Computed values

According to r2SCAN+rVV10, EtSH adsorbed on hydroxylated bixbyite Y2O3(111), with 3.1 bridging OH per nm² (coverage 0.52 per nm², intact) (remark: at best metastable, as a reacted form is lower in r2SCAN+rVV10) has a minimum S-Y distance between adsorbate S and surface Y of 2.95 Å, a shortest hydrogen bond donated by the adsorbate's S-H group, H···O distance of 1.75 Å and a largest S-H bond length change, adsorbed minus free molecule of 0.056 Å.